Simulation summary

When FeNiO2 (C2/m) (uniaxial strain ∥ [010]: +0.5%) is calculated with PBEsol (remark: doubtful: the average over energy may be far from the value at the Fermi level itself, and can even change the other way), the density of states within about 0.4 eV of the Fermi level is 0.740 states/eV per atom.

When C15 YFe2 (-4.5% biaxial strain parallel to (111)) is calculated with PBE, the volume is 15.2 Å³/atom.

We ran PET-OMat-S (machine-learned potential) on NiAs-type AlP (P63/mmc) (+1% biaxial strain in the (0001) plane, other dimensions held) and found that its energy relative to the unstrained cell is 2.487 meV/atom and its mean in-plane stress, positive in tension is 2.228 GPa.

We ran PET-OMat-S (machine-learned potential) on RuNi3Sn4 (R3) and found that its elastic constant C44 is 37.85 GPa.

When HfPtS2Se2 (Imm2) is calculated with PBE (remark: without LO-TO splitting), the highest zone-center phonon is 334 cm-1.

We ran PBE on a 2D form of HfVSe2Te2 (uniaxially strained by -2% along a shortest lattice vector) and found that its lattice constant a is 3.623 Å, its lattice constant b is 6.424 Å, its mean distance to the nearest neighbour is 2.634 Å, its height between the outermost atoms is 3.440 Å, its shortest distance from Hf to its first shell of neighbours is 2.611 Å and its longest distance from Hf to its first shell of neighbours is 2.910 Å.

We ran RPBE on Ba2TiRuO6 (Fm-3m) and found that its density of states within about 0.2 eV of the Fermi level is 0.249 states/eV per atom, its spin polarisation near the Fermi level is -90.92 % and its largest spin moment on one atom is 1.300 μB.

Experiment gives Co2B (I4/mcm) a saturation moment per atom of 0.507 μB (Al2Cu type, bulk magnetic measurements). When dicobalt boride (I4/mcm) is calculated with PBE, the magnetic moment is 0.62 μB/atom.